First-principles data

* BaWC2 (space group P1): r2SCAN+rVV10 mass per unit volume 7.62 g cm⁻³, E_hull (compound itself excluded from the hull) 210 meV per atom, cohesive energy Ec 6.46 eV/atom, density of states at the Fermi level 0.29 per eV per atom
* Bi3ScO6 (space group R-3): HSE06 hybrid DFT calculated lowest direct bandgap 3.62 eV
* Re3Be4B4 (space group I4/mmm): r2SCAN meta-GGA cell volume per atom 9 Å3/atom
* YCo2Cu3 (space group Pmma): r2SCAN meta-GGA mass per unit volume 7.69 g cm⁻³, E_hull (compound itself excluded from the hull) 149 meV per atom, cohesive energy Ec 4.21 eV/atom, density of states at the Fermi level 0.60 per eV per atom
* Ba2Cu6Ga11 (space group R-3m): r2SCAN meta-GGA mass per unit volume 7.10 g cm⁻³, cohesive energy Ec 3.25 eV/atom, density of states at the Fermi level 0.339 per eV per atom
* FeGa2Al (space group Pmn21): r2SCAN meta-GGA mass per unit volume 5.99 g cm⁻³, E_hull (compound itself excluded from the hull) -5 meV per atom, cohesive energy Ec 3.63 eV/atom
* In2TeS4 (space group I4/m): r2SCAN+rVV10 shear modulus of elasticity 18 GPa, Young's modulus E 45 GPa
* Fe2PdSb6 (space group Pnnm), double counting: fixed, kelvin: 600: PBEsol+DMFT at 600 K with a fixed double counting, paramagnetic calculated paramagnetic-phase band gap from dynamical mean-field theory 0.0 eV, DMFT mass enhancement 2.40, coefficient of the T-linear electronic heat capacity per formula unit in DMFT 43.5 mJ/(mol K²), maximum single-axis long-lived local moment of the paramagnetic phase from DMFT 0.70 μB, largest equal-time local moment along one axis in DMFT 1.77 μB
* Cu3HfO5 (space group P-1): r2SCAN meta-GGA mass per unit volume 7.69 g cm⁻³, E_hull (compound itself excluded from the hull) 86 meV per atom, cohesive energy Ec 5.28 eV/atom
* NiAs2O6 (space group P-31m): r2SCAN+U shear modulus of elasticity 96.3 GPa, Young's modulus E 244 GPa
* Ta3Te5 (space group P21/m): r2SCAN meta-GGA magnetic moment 0.0 μB per atom
* Sc2GaN3 (space group P63/mmc): r2SCAN meta-GGA mass per unit volume 4.43 g cm⁻³, E_hull (compound itself excluded from the hull) 236 meV per atom, cohesive energy Ec 5.64 eV/atom
* VMnIn2 (space group P4mm): r2SCAN meta-GGA cell volume per atom 19 Å3/atom
* Y3O4 (space group Fd-3m): r2SCAN meta-GGA cell volume per atom 16 Å3/atom
* Ga3Si5 (space group P-3m1), no spin: r2SCAN meta-GGA mass per unit volume 3.63 g cm⁻³, cohesive energy Ec 3.91 eV/atom, density of states at the Fermi level 0.148 per eV per atom
* Fe4CoPd3 (space group Im-3m): r2SCAN meta-GGA mass per unit volume 9.28 g cm⁻³, E_hull (compound itself excluded from the hull) 158 meV per atom, cohesive energy Ec 4.46 eV/atom, density of states at the Fermi level 0.96 per eV per atom
* Rb6As2TeSe3S4 (space group P21/m), (011) surface: r2SCAN meta-GGA surface energy σ 0.2 J/m^2
* MgTiB2O6 (space group C2/c): r2SCAN+U magnetic moment 0.0 μB per atom
* BaAuGaSe3 (space group P4/n): r2SCAN meta-GGA mass per unit volume 6.46 g cm⁻³, E_hull (compound itself excluded from the hull) 20 meV per atom, cohesive energy Ec 3.80 eV/atom
* BiSc2AlTe5 (space group P21/m): r2SCAN+rVV10 heat of formation -1.0 eV/atom
* pyrite-type NiP2: r2SCAN meta-GGA compression modulus 157 GPa
* MgBeO2 (space group Pca21): r2SCAN meta-GGA mass per unit volume 3.23 g cm⁻³, cohesive energy Ec 5.70 eV/atom
* ordered CsCuTe3.5Se0.5 (space group P21): r2SCAN+rVV10 shear modulus of elasticity 11 GPa, Young's modulus E 27 GPa
* Bi2PoTeS (space group P21/m): r2SCAN with spin-orbit coupling E_inv (r2SCAN, negative for inverted bands) -0.63 eV